Simulation summary

compound & system & method & remark & highest filled level relative to the wurtzite film's (aligned at the anions) [eV] & lowest empty level relative to the wurtzite film's (aligned at the anions) [eV] \\
\hline
(Mg, Ta) co-doped layered hexagonal AlN with 25% Mg and 12.5% Ta on the cation sites, layers held flat & lattice-matched in plane to wurtzite (0001), biaxially strained by -1%, one SQS supercell (Al$_{30}$Mg$_{12}$Ta$_{6}$N$_{48}$) & HSE06 on r2SCAN+rVV10 geometries & not checked against measurements & 0.37 & -0.73 \\
(Zn, Si) co-doped layered hexagonal AlN with 8.33% Zn and 8.33% Si on the cation sites, layers held flat & lattice-matched in plane to wurtzite (0001), biaxially strained by -1%, one SQS supercell (Al$_{40}$Zn$_{4}$Si$_{4}$N$_{48}$) & HSE06 on r2SCAN+rVV10 geometries & not checked against measurements & 0.94 & 0.63 \\
layered hexagonal ZnO alloyed with Mg (50% of the cation sublattice), flat layers imposed & lattice-matched in plane to wurtzite (0001), biaxially strained by +2%, one SQS supercell (Zn$_{24}$Mg$_{24}$O$_{48}$) & HSE06 on r2SCAN+rVV10 geometries & not checked against measurements & 0.28 & 0.52 \\
layered hexagonal GaN alloyed with Gd (8.33% of the cation sublattice), flat layers imposed & lattice-matched in plane to wurtzite (0001), biaxially strained by -3%, one SQS supercell (Ga$_{44}$Gd$_{4}$N$_{48}$) & HSE06 on r2SCAN+rVV10 geometries & not checked against measurements; 4f levels left out & 0.24 & -0.66 \\